According to RPBE on r2SCAN geometries, the point defect Siᵢ in IrO₂ (P4₂/mnm) (remark: not checked against measurements) has a dissolution energy of Si, referenced to bulk Si of 0.80 eV.
According to PBEsol ΔSCF on r2SCAN+rVV10 geometries, a C atom (in C4H10AlO3; bonded to 3 H and C; one of 2 alike) of the adsorbed product of the step O-AlEt2* + O3 → O-AlEt(OOOEt)* (earlier: AlEt3 monomer binds at O-H and loses Et as C2H6) on α-cristobalite SiO2(101) with 4.9 single silanols per nm² (coverage 0.61 per nm²) (remark: not checked against measurements; the product may have lower forms) has a ΔBE(C 1s) vs. C bonded to 3 H and C in AlEt3(g) of -0.45 eV.
At the HSE06 on r2SCAN geometries level, an O atom (bonded to 3 Ga; 3.09 Å from the defect) at an O vacancy (charge 0; the missing O was bonded to 1 In and 2 Ga; nearest metals Ga at 1.6 Å, Ga at 1.6 Å, In at 2.3 Å, Ga at 3.5 Å and Ga at 3.8 Å) in a-In–Ga–Zn–O with cation ratio In:Ga:Zn = 2:3:1 (remark: such values missed their lab check; a learned potential made the glass) shows a ¹⁷O quadrupolar coupling constant C_Q of 5.87 MHz.
According to PBEsol (partly with r2SCAN force constants) + T-matrix and Boltzmann transport, the point defect Mg_Zn in ZnTe (F4̄3m) (charge q = 0, n_def = 1×10²⁰ cm⁻³) (remark: the same calculation in r2SCAN missed its lab check; the change in the bonds probably reaches beyond the atoms calculated) has an average phonon-defect scattering rate at 0.5 THz due to force-constant changes only of 0.041 ns⁻¹, an average phonon-defect scattering rate at 1 THz due to force-constant changes only of 2.1 ns⁻¹, an average phonon-defect scattering rate at 1.5 THz due to force-constant changes only of 28 ns⁻¹ and an average phonon-defect scattering rate at 2 THz due to force-constant changes only of 11 ns⁻¹.
At the LAK on r2SCAN geometries level, a Ga atom (with a share of the trapped electrons; neighbours O at 1.87, 1.90 and 1.98 Å; nearest metal In at 2.66 Å; 1.6 Å from the defect) at an O vacancy (charge 0; the missing O was bonded to 1 In and 2 Ga; nearest metals Ga at 1.6 Å, In at 1.9 Å, Ga at 2.4 Å, Zn at 2.8 Å and In at 3.6 Å) in a-In–Ga–Zn–O with cation ratio In:Ga:Zn = 1:2:1 (remark: such values missed their lab check; a learned potential made the glass) shows a NQCC C_Q for Ga-71 of 22.8 MHz and an electric field gradient asymmetry parameter of 0.81.
According to r2SCAN+rVV10, the band of the symmetric Mo-C stretch of CH3 bonded to three Mo (one mode per cell) at the reacting site before the step Me* + H* → CH4 (earlier: CH4 dissociates at a bond to H) on clean Mo(110) (lateral cell size 1.1 nm²) (remark: not checked against measurements) has an IR intensity per cell from the dynamic dipole normal to the surface of 0.1 km/mol.
At the LAK on r2SCAN geometries level, an O atom (bonded to 4 Zn at 1.96 to 2.00 Å) (the higher in coupling of 2 such) in amorphous Ga-Zn-O with Ga:Zn = 1:5 (melt-quench model no. 4, without defects) (remark: such values missed their lab check; a learned potential made the glass; the sign means little, as η is near 1) shows a ¹⁷O quadrupolar coupling constant C_Q of -1.48 MHz.
According to DFT-HSE06, the Cl_O–Zr_Al complex in alpha-Al₂O₃ (charge 0, spin 1, about C1 symmetry, nucleus: Al with 5 O at 1.77 to 2.04 Å and 1 Cl at 2.11 Å, 4.0 Å from the atom with the most spin) (remark: the ground state is unsure) has an aluminum-27 nuclear quadrupole coupling eQV_zz/h of -6.79 MHz, an asymmetry parameter η of 0.67, a net unpaired spin inside the atomic Voronoi polyhedron of 0.020 electrons, a s contribution to the site's PAW-sphere spin magnetisation of 0.007 electrons, a spin-up minus spin-down p occupation in the atom's PAW sphere of 0.007 electrons and an integrated d spin density inside the atomic PAW sphere of 0.003 electrons.